{"compound": "pristine InAs (110) facet", "system": "surface In atom (bonded to 3 As, and to C of the adsorbate; 0.1 Å below the adsorbate-free surface's top heavy atom) beside the adsorbed product of the step ZnEt2 → ZnEt* + Et*, coverage 0.64 per nm²", "method": "PBEsol ΔSCF on r2SCAN+rVV10 geometries", "remark": "its lab check passed, but had no case like this; its calibration, in a metal, may not carry over; the product may have lower forms", "In 3d5/2 binding energy (referenced to the vacuum level of the adsorbate-free surface, calibrated to one measured line) [eV]": 448.70}
{"compound": "pristine In0.5Ga0.5As (110) facet", "system": "surface In atom (bonded to 3 As, and to I of the adsorbate; 0.3 Å below the adsorbate-free surface's top heavy atom) beside reacted SiH2I2 (split into H2ISi (on As) and I (on In)), coverage 0.69 per nm²", "method": "PBEsol ΔSCF on r2SCAN+rVV10 geometries", "remark": "its lab check passed, but had no case like this; the alloy is an ordered stand-in; its calibration, in a metal, may not carry over; other products may be lower", "In 3d5/2 binding energy (referenced to the vacuum level of the adsorbate-free surface, calibrated to one measured line) [eV]": 449.11}